Simulation summary

crystal, symmetry, theory, result
Ca6N2Se3, R-3c, r2SCAN meta-GGA, "electrons per atom (filled shells, N 2p) 4.9; band centre from the valence band top (filled shells, N 2p) -1.00 eV; electrons per atom (filled shells, Se 4p) 5.4; band centre from the valence band top (filled shells, Se 4p) -2.75 eV"
CoFe₃Pt₄, "Pmma, orthorhombic", r2SCAN meta-GGA, states at the Fermi level 0.62 per eV per atom
Al₂Hf₄In₅, "P2/m, monoclinic", r2SCAN meta-GGA, "electrons per atom (filled shells, Al 3p) 2.2; band centre from the Fermi level (filled shells, Al 3p) -3.70 eV"
Ag₂Br₈KSb, "P1̄, triclinic", r2SCAN+rVV10, states at Fermi level with spin-orbit coupling 0.32 per eV per atom